{"formula": "bare wurtzite ZnO(10-10)", "case": "ordered monolayer of the phosphonic acid C18H39O3P (R-PO(OH)2 → RPO3H* + H*, R = octadecyl, H* on a surface anion)", "xc": "BEEF-vdW on rev-vdW-DF2 geometries", "remark": "not checked against measurements; a small difference, which magnifies errors; at one density or more, a proton has passed between the heads, so the equation gives their average form", "ΔE_rxn per additional molecule for a coverage change from 2.98 to 3.98 nm⁻² (exothermic if negative) [eV]": -3.1}
{"formula": "TiO2(110) (rutile, fluorinated, terminal F: 5.2 nm⁻², bridging F: 5.2 nm⁻²)", "case": "etch step *TiF2 + *O + HF(g) + HF(g) → *TiF2-F + *O-H + HF(g) (HF splitting its H-F bond over TiF2 and O, with a second HF as the proton's relay), 1.15 nm² cell, site where one titanium atom initially has bonds of 1.86, 1.90, 1.90 and 2.02 Å to oxygen and 1.97 and 1.97 Å to fluorine", "xc": "r2SCAN+rVV10", "remark": "not checked against measurements; a better way to the gas may need less; sensitive to the slab's thickness; the surface is metastable, as it has a lower form", "maximum energy climb along the path through desorption, from any state to a later one [eV]": 1.12}
{"formula": "gaseous Rh(CH3O)(PF3)2", "xc": "ωB97X-D3(BJ)", "net dipole moment [D]": 2.08}
{"formula": "the reaction Al(N(CH3)2)2(CH3)* → Al(N(CH3)2)2* + CH3* on Al-terminated Al3Ta(110)", "xc": "RPBE//rev-vdW-DF2", "Ea from the adsorbed reactant [eV]": 1.02, "ETS − E(gas-phase reactant) [eV]": -0.30}
{"formula": "N2H4(ads) → 2 NH2(ads) on Rh(111) with 4.0 preadsorbed Cl atoms per nm²", "case": "surface cell area 1.01 nm²", "xc": "r2SCAN+rVV10//rev-vdW-DF2", "remark": "the same calculation in rev-vdW-DF2 missed its lab check on clean surfaces' barriers; the slab's lower magnetic state isn't used", "Ea from the adsorbed reactant [eV]": 0.60, "ETS − E(separately adsorbed products) [eV]": 1.71, "change in apparent activation energy relative to the clean surface, both measured from the gas phase [eV]": -0.01}
{"formula": "In-Ga-Zn oxide (amorphous, 2:1:2 metal atomic ratio)", "case": "O atom (bonded to 2 In and 2 Zn at 1.91 to 2.16 Å), defect-free, melt-quenched sample 3", "xc": "HSE06 on r2SCAN geometries", "remark": "such values missed their lab check; a learned potential made the glass", "¹⁷O NMR quadrupolar coupling parameter C_Q [MHz]": 2.79}
{"formula": "decomposition of surface-bound SiF(CH3)2 to surface-bound Si(CH3)2 and fluorine adatom on Ir(111)", "xc": "rev-vdW-DF2", "remark": "this method missed its lab check", "Ea from the adsorbed reactant [eV]": 1.26}
{"formula": "β-Si3N4(0001) with 6.0 NH2 and 6.0 NH per nm², after replacing 6.0 NH2 per nm² by Br", "case": "1.50 nm² cell", "xc": "RPBE//r2SCAN+rVV10", "shift of the vacuum level from the unmodified surface, relative to the potential deep in the slab [eV]": 2.15}
{"formula": "gas-phase reaction SiMe3(NEtMe) → SiHMe3 + MeN=CHMe", "xc": "transition-state theory on CCSD(T)//PBE0-D3(BJ)", "remark": "not checked against measurements", "decadic logarithm of k∞ in s⁻¹ at a temperature of 200 °C": -23.1, "decadic logarithm of k∞ in s⁻¹ at a temperature of 300 °C": -16.7, "decadic logarithm of k∞ in s⁻¹ at a temperature of 400 °C": -12.3}
{"formula": "(2×1)-reconstructed Si0.5Ge0.5(100) with each dimer atom capped by a single H", "case": "reacted benzaldehyde (turned into C7H7O (with H from the slab, on Si)), surface concentration Γ = 0.82 nm⁻²", "xc": "r2SCAN on r2SCAN+rVV10 geometries", "remark": "one random arrangement of the alloy; other products may be lower", "vacuum level (VL) shift due to the adsorbate, referenced to the adsorbate-free surface [eV]": -0.22}
{"formula": "zinc-blende gallium arsenide", "sg": "F-43m, no. 216", "case": "Mg(i) center, defect charge +2, concentration 1e20 cm⁻³, carrier-phonon scattering not included", "xc": "HSE06 (partly with r2SCAN force constants) + T-matrix and Boltzmann transport", "remark": "the same calculation in r2SCAN missed its lab check on dopants that give free carriers; the defect's scattering is probably a little low", "κL (300 K, massless defect, IFC perturbation only) [W/m-K]": 32.8}
{"formula": "monoclinic ZrO2", "sg": "P21/c", "case": "La on Zr's site, charge +2, spin 3/2, about C1 symmetry, nucleus: La with 7 O at 2.35 to 2.42 Å, part of the defect, 4.33 Å from the atom with the most spin", "xc": "DD-PBE0 on HSE06 geometries", "remark": "a lower, rearranged state exists", "net spin within the atom's Voronoi cell [electrons]": 0.039}
{"formula": "gas-phase dissociation FeCp(SiH3)(CO)2⁻ → FeCp(CO)2 + SiH3⁻", "xc": "ωB97M-V//ωB97X-D3(BJ)", "remark": "not checked against measurements; the double hybrid and the other functionals disagree", "energy of dissociation at 0 K [eV]": 1.55}
{"formula": "Mo(110), with half a layer of O in threefold hollows (2×1)", "case": "Cl atom (bonded to 3 Mo of the surface) of reacted HfCl4 (split into Cl3Hf (on Mo and O) and Cl (on Mo)), coverage 0.89 per nm²", "xc": "r2SCAN+rVV10", "remark": "other products may be lower", "minimum Cl–Mo bond distance to the substrate [angstrom]": 2.48, "length of the longest bond from chlorine to surface molybdenum [angstrom]": 2.66, "vertical distance above the highest heavy atom of the adsorbate-free surface [angstrom]": 0.9}
{"formula": "decomposition of *SiH2CH3 to *CH3 and *SiH2 over TiSi(210)", "xc": "non-spin-polarized r2SCAN+rVV10//rev-vdW-DF2", "remark": "the same calculation in rev-vdW-DF2 missed its lab check; these minima needn't be the lowest", "Ea (forward, from the last local minimum before the TS) [eV]": 1.023, "barrier of the reverse reaction from the nearest minimum on the product side of the transition state [eV]": 0.317}
{"formula": "asymmetric 82° (2 -1 -3)/(-3 1 -16) bicrystal boundary in Ru2Al3 (Os2Al3 prototype)", "xc": "RPBE", "remark": "not checked against measurements", "γGB [J/m²]": 1.46}
{"formula": "am-In2O3", "case": "O atom (bonded to 3 In; 2.87 Å from the defect) at interstitial H (charge +1; as a hydroxyl; nearest metals In at 2.6 Å, In at 2.7 Å, In at 2.8 Å, In at 2.9 Å and In at 3.1 Å)", "xc": "r2SCAN", "remark": "not checked against measurements; a learned potential made the glass; without the cell's charged background, about 0.2 eV higher per unit of positive charge; with the core hole its sign may differ", "initial-state contribution to the O 1s binding energy shift from the average over O atoms in the defect-free film [eV]": 0.13, "initial-state O 1s core-level binding energy shift relative to the same atom in the defect-free structure [eV]": 0.21}
{"formula": "Ti2CN", "sg": "I41/amd, no. 141", "case": "W diffusion by exchange with a vacancy, ordered-alloy cell, substitutional defect at Ti as a complex with a Ti monovacancy", "xc": "r2SCAN", "Bader atomic charge of tungsten in the transition-state configuration [e]": 1.85, "magnetic moment of W at the transition state [μB]": 0.0, "defect relaxation volume in the saddle-point configuration [Å³]": 5.7, "shortest W-N interatomic distance at the saddle point [angstrom]": 1.89, "shortest W-C interatomic distance at the saddle point [angstrom]": 2.12}
{"formula": "the gas-phase reaction As(NEt2)3 → AsH(NEt2)2 + EtN=CHMe", "xc": "transition-state theory on PBE0-D3(BJ)", "remark": "not checked against measurements", "decadic logarithm of k∞ in s⁻¹ at a temperature of 200 °C": -19.9, "decadic logarithm of k∞ in s⁻¹ at a temperature of 300 °C": -14.0, "decadic logarithm of k∞ in s⁻¹ at a temperature of 400 °C": -9.9}
{"formula": "Cu(dmap)2 adsorbed on Al-terminated θ-CuAl2(001) precovered with 21.9 Cu per nm²", "case": "1.83 nm² cell, dmap: 1-dimethylamino-2-propoxide", "xc": "optB88-vdW//rev-vdW-DF2", "remark": "the same calculation in rev-vdW-DF2 missed its lab check on clean surfaces; the surface itself rearranges; a bond is so stretched that an adsorbate may be little more than its pieces; the layer has a lower arrangement that the search missed; the layer is metastable", "binding energy to the surface (negative if bound) [eV]": -4.38}
{"formula": "isolated neutral K–Hg diatomic system", "case": "lowest-lying state found, central collision (b = 0), energy in the centre-of-mass frame", "xc": "scalar-relativistic Hartree-Fock", "remark": "not checked against measurements", "minimum approach distance at an energy of 1 eV [angstrom]": 2.723, "minimum approach distance at an energy of 3 eV [angstrom]": 2.292, "minimum approach distance at an energy of 10 eV [angstrom]": 1.841, "minimum approach distance at an energy of 30 eV [angstrom]": 1.477, "minimum approach distance at an energy of 100 eV [angstrom]": 1.138, "minimum approach distance at an energy of 300 eV [angstrom]": 0.873}
{"formula": "low-density a-InGaZnO4 model with ρ = 5.53 g·cm⁻³", "case": "O atom (bonded to 1 In and 2 Ga; to 2 In and 2 Ga without the defect; 3.68 Å from the defect) at an O vacancy (charge 0; the missing O was bonded to 2 In and 1 Zn; nearest metals In at 1.6 Å, In at 1.9 Å, Zn at 3.4 Å, Zn at 3.4 Å and Zn at 3.5 Å)", "xc": "r2SCAN", "remark": "not checked against measurements; a learned potential made the glass; with the core hole its sign may differ", "initial-state contribution to the O 1s binding energy shift from the average over O atoms in the defect-free film [eV]": 0.13, "initial-state O 1s core-level binding energy shift relative to the same atom in the defect-free structure [eV]": -0.47}
{"formula": "regular Si-N bond near the interface of Si3N4 on the polar faces of GaN", "case": "1.1 Å into the amorphous Si3N4 from interface 2, the N face, (000-1), of GaN against Si3N4, total charge 0, reaction: Si-N + HF → Si-F + H-N", "xc": "HSE06", "remark": "one path at one site in one model; the bonds that change differ from those named; may include a change elsewhere in the stack; not checked against measurements", "EIS relative to neutral site + HF(g) [eV]": -0.32, "ETS − E(site⁰) − E(HF, gas) [eV]": 2.55, "final-state energy on the reaction path, measured from the unreacted neutral site and isolated HF [eV]": -0.70}
{"formula": "wurtzite GaN with Sc on 8.33% of the cation sites", "case": "(0001) film at -3% biaxial strain, one quasi-random Ga44Sc4N48 cell", "xc": "r2SCAN+rVV10", "effective number of nearest neighbors of Ga": 4.0, "mean Ga bond length [angstrom]": 1.921, "effective number of nearest neighbors of Sc": 4.0, "mean Sc bond length [angstrom]": 2.034, "effective number of nearest neighbors of N": 4.0, "mean N bond length [angstrom]": 1.928}